bare Mo(110), C atom (bonded to H and 2 N, and to Mo of the surface) of intact adsorbed imidazole, coverage 0.89 per nm² by r²SCAN+rVV10 → bond distance R(C–H) 1.10 angstrom, minimum C–N bond length 1.45 angstrom, largest bonded C–N distance 1.50 angstrom, adsorbate–surface C–Mo bond length 2.22 angstrom, z − z(top heavy atom of the adsorbate-free surface) 1.9 angstrom
the second transition state in the aqueous cleavage of the Ge-S bond of Ge(OH)3-SGeH3 (a cluster model of sulfur-passivated germanium) by water, 3 further explicit waters, in pure water, associative path; at this point: Ge-S breaks by ωB97M-V/SMD//B3LYP-D4 → Wiberg index of the scissile Ge–S bond to the leaving group 0.16, IAO charge on the central Ge atom 1.73 e, IAO charge q(S) of the leaving atom -0.84 e
gas-phase electron-impact dissociative ionization e + TiF3(NH2) → TiF3⁺ + NH2 + 2e by PBE0-D3(BJ)//ωB97X-D3(BJ) (remark: not checked against measurements) → thermodynamic threshold energy at 0 K 12.82 eV
initially clean MgO(100) with 17.0 adsorbed HF molecules per nm², removal of one surface atom as MgF2(g), 1.41 nm² surface cell by r²SCAN+rVV10 (remark: not checked against measurements; a rebuilt layer, which a real surface needn't reach; an upper bound) → E_removal (easiest site found, any ligands from the surface) 3.90 eV
RuAl in Pm-3m, Mn on Al's site by r2SCAN meta-GGA (remark: not checked against measurements) → solution energy of Mn relative to bulk Mn and bulk Al 0.86 eV
(31-40)-plane 180° domain wall of wz-SiC, IDB* wall with one kink per 3.5 unit cells, moving by kink propagation by HSE06 on r²SCAN+rVV10 geometries (remark: not checked against measurements; small changes of the gap are unreliable) → calculated E_g (of a single domain, on the supercell's k-mesh) 3.24 eV, calculated E_g (with the walls, on the supercell's k-mesh) 3.29 eV, ΔE_VBM relative to a single domain 0.01 eV, ΔE_CBM (vs. single domain) 0.06 eV
amorphous In-Ga-Zn oxide (In:Ga:Zn = 5:1:6), O atom (bonded to 2 In and 2 Zn at 1.92 to 2.33 Å), defect-free, quenched sample 2 by r²SCAN with semicore states (remark: such values missed their lab check; a learned potential made the glass) → C_Q(¹⁷O) 0.33 MHz
an extra K atom in amorphous TaN, relaxed from the largest voids, mean over sites by r2SCAN meta-GGA (remark: a learned potential made the glass) → Bader charge of K at its equilibrium site 0.67 e, Bader volume of K at its equilibrium site 14.1 Å^3, K magnetic moment at the energy minimum 0.0 Bohr magnetons, distance from K to its nearest neighbor at rest 2.48 angstrom
isolated Cd⁰–Pt⁰ atom pair, zero of energy at infinitely separated atoms, lowest electronic state obtained by scalar-relativistic CCSD(T) (remark: not checked against measurements; lacks spin-orbit coupling, which matters here) → interatomic potential at 1.1 Å 191.0 eV, interatomic potential at 1.2 Å 123.8 eV, interatomic potential at 1.3 Å 80.40 eV, interatomic potential at 1.4 Å 52.04 eV, interatomic potential at 1.5 Å 33.29 eV, interatomic potential at 1.6 Å 20.84 eV
bare TiN(100) surface, RuO4 adsorbed on a full inhibitor layer of pivalic acid (bound by tBuCOOH → C5H9O2* + ½ H2; 3.9 per nm²), 1.78 nm² supercell by r²SCAN+rVV10 (remark: its electronic state is in doubt; the adsorbed precursor is ionized, so this holds only at about one per cell; the reference layer relaxed to a lower form) → nearest-neighbour distance from the molecule's O to inhibitor H 2.37 angstrom, height of the precursor Ru atom above the topmost heavy atom of the undisturbed layer 2.5 angstrom, net Bader charge of the adsorbed molecule -0.56 e
SiCl3(ads) → SiCl2(ads) + Cl(ads) on Si-terminated CoSi2(111) by harmonic transition-state theory on r²SCAN+rVV10//rev-vdW-DF2 (remark: the same calculation in rev-vdW-DF2 missed its lab check on barriers) → log10(k_f/s⁻¹) at 200 °C 9.5, log10(k_f/s⁻¹) at 300 °C 10.1, log10(k_f/s⁻¹) at 400 °C 10.5, log10 of the reverse reaction rate per site in s⁻¹ at unit coverages and 300 °C 9.1
bare W(110), reaction SiH2I2 → SiH2I* + I* at a full inhibitor layer of aniline (bound by aniline → C6H6N* + ½ H2; 2.0 per nm²), 1.48 nm² cell, gas at 10 Pa by transition-state theory on optB88-vdW//r²SCAN+rVV10 (remark: not checked against measurements; an upper limit; with estimated vibrations) → log10 of the reactive sticking coefficient at 400 °C 0.0
amorphous In-Zn oxide (In:Zn = 1:2), O atom (bonded to 2 In and 2 Zn; 2.73 Å from the defect) at an O vacancy (charge 0; the missing O was bonded to 2 In and 2 Zn; nearest metals Zn at 1.7 Å, In at 1.8 Å, In at 2.1 Å, Zn at 2.9 Å and Zn at 3.5 Å) by r2SCAN meta-GGA (remark: not checked against measurements; a learned potential made the glass; it may ionize in a larger cell; with the core hole its sign may differ) → O 1s binding energy shift in the initial-state approximation, relative to the O mean in the pristine film -0.04 eV, change in the atom's initial-state O 1s binding energy on introducing the defect 0.02 eV
clean Ru(0001) surface, C atom (in C2H5S; bonded to 3 H and C) of the adsorbed product of the step EtSH → SEt* + H* (EtSH dissociates at a bond to H), adsorbate coverage of 0.99 per nm² by RPBE ΔSCF on r²SCAN+rVV10 geometries (remark: its lab check passed, but had no case like this; the product may have lower forms) → carbon 1s electron binding energy below the Fermi level after calibration against a single experimental peak 285.02 eV
bond scission of adsorbed W(C6H6)2 that gives W(C6H6)* and C6H6* on Si-terminated WSi2(112) with the tetragonal crystal structure by rev-vdW-DF2 (remark: this method puts whole depositions too far uphill) → reaction energy relative to isolated adsorbed species, without coadsorbate interactions -3.55 eV
gaseous GaF2I, name: difluoroiodogallium by ωB97X-D3(BJ) → Ga–F distance (center to ligand) 1.738 angstrom, Ga-I internuclear distance 2.412 angstrom, F–Ga–F angle 115 deg, F-Ga-I bond angle 123 deg
reaction Ni(CH2CHCH2)(Cp)* → Ni(CH2CHCH2)* + (Cp)* on Al/Ni-terminated NiAl(110) precovered with 12.8 Al per nm², surface cell area 0.94 nm² by r²SCAN+rVV10//rev-vdW-DF2 (remark: the same calculation in rev-vdW-DF2 missed its lab check on clean surfaces' barriers; the surface itself rearranges; DFT didn't follow the whole path) → reverse reaction barrier with respect to separately adsorbed products 2.82 eV
the gas-phase reaction HfF(NMe2)3 → HfF(NMe2)2 + NMe2 by a collision-limit estimate on ωB97M(2)//PBE0-D3(BJ) (remark: not checked against measurements) → upper bound on log10(k∞/s⁻¹) at 200 °C -23.8, upper bound on log10(k∞/s⁻¹) at 300 °C -16.2, upper bound on log10(k∞/s⁻¹) at 400 °C -10.9
Ba1 In2 Ir1 in Cmcm, structure optimized with r2SCAN, axes chosen so that b > c > a by r2SCAN meta-GGA → product of bulk resistivity and electron mean free path for current along a, with constant mean free path 16.7 ×10⁻¹⁶ Ω m², (ρ₀λ)_b, constant mean free path 35.6 ×10⁻¹⁶ Ω m², product of bulk resistivity and electron mean free path for current along c, with constant mean free path 18.3 ×10⁻¹⁶ Ω m², product of bulk resistivity and electron mean free path ρ_0λ (constant λ, conductivity averaged over directions) 21.0 ×10⁻¹⁶ Ω m²
Cu interstitial in a-MgSiO3, for q = +2, averaged over cells with only the lowest-energy site of each counted by r2SCAN meta-GGA (remark: this method missed its lab check; a learned potential made the glass) → shortest Cu–X distance (X = any atom) 1.88 angstrom
amorphous In-Ga-Zn-O (In:Ga:Zn = 1:1:4), Zn atom (bonded to 4 O and 1 H; to 4 O without the defect; 1.71 Å from the defect) at an O vacancy holding one H (charge -1; as H on metal; the missing O was bonded to 4 Zn; nearest metals Zn at 1.1 Å, Zn at 1.6 Å, Zn at 2.2 Å, Zn at 3.2 Å and Zn at 3.3 Å) by HSE06 on r²SCAN geometries (remark: such values missed their lab check; a learned potential made the glass; metals trap two of the electrons, and in HSE06 such forms are almost never as stable as charge +1; includes a lasting rearrangement of the glass) → ⁶⁷Zn quadrupole coupling constant (C_Q) 17.6 MHz
reaction 3/2 NiSi2(s) + NiCl2(g) → 5/2 NiSi(s) + 1/2 SiCl4(g) by optB88-vdW//rev-vdW-DF2 (remark: this method missed its lab check, putting depositions too far uphill) → ΔE_elec of reaction -3.81 eV, reaction free energy ΔG(T = 200 °C, p_i = 1 bar for each gas) -3.26 eV, reaction free energy ΔG(T = 300 °C, p_i = 1 bar for each gas) -3.15 eV, reaction free energy ΔG(T = 400 °C, p_i = 1 bar for each gas) -3.04 eV
HfO2(-111) (monoclinic, fluorinated surface, 18.3 F/nm²), reaction Hf(NH2)2* + 2 F* → Hf vacancy + HfF2(NH2)2(g) at a top Hf atom (originally bonded to already come out onto the surface, 6.3 Å from its site, and has 6 F), with surface reconstruction, 1.31 nm² surface cell by HSE06-D3(BJ)//r²SCAN+rVV10 (remark: not checked against measurements; the surface has many rebuilt forms, and lower ones may exist; the surface is metastable, as it has a lower form) → etch product desorption energy 3.42 eV
GaAl7N8 in Cm, H on N's site, an ordered alloy, on the 4b site with 3 Al + 1 Ga neighbours at a mean 1.90 Å by r2SCAN meta-GGA (remark: this charge state isn't settled) → r_min(H–Al), charge state q = -2 1.73 angstrom, off-center displacement of H (charge state -2) 1.14 angstrom